Simulation summary

interstitial H near the interface of HfO2/SiO2 on Si(001), 0.5 Å into the amorphous SiO2 from interface 4, the lower (001) face of Si against SiO2, bonded to 1 O at charge +1, bonded to 1 Si at charge -1 by HSE06 (remark: one site in one model; shallow levels aren't counted; its depth differs with its charge) => stable defect charge at E_F − E_V = 0, with E_V that of Si 1 e, stable charge state at the Si CBM -1 e
H interstitial close to the Si(111)/Si₃N₄ interface, host a-Si₃N₄, depth from interface 2: 1.3 Å, bonded neighbors: 1 N at q = +1, 1 N at q = -1 by HISS (remark: one site in one model; shallow levels aren't counted; its rebonding leaves an atom further out short of a bond; the H stays a proton, with its electrons on the stack's own atoms) => stable defect charge at E_F − E_V = 0, with E_V that of Si 1 e, stable charge state at the Si CBM -1 e
N on Si's site near the interface of SiO2 on Si(001) (model 2), 0.8 angstroms inside the SiO₂ (amorphous) from interface 1 by HISS (remark: one site in one model; shallow levels aren't counted; includes a wider rearrangement of the stack; its rebonding leaves an atom further out short of a bond; its depth differs with its charge) => stable defect charge at E_F − E_V = 0, with E_V that of Si 1 e, stable charge state at the Si CBM -1 e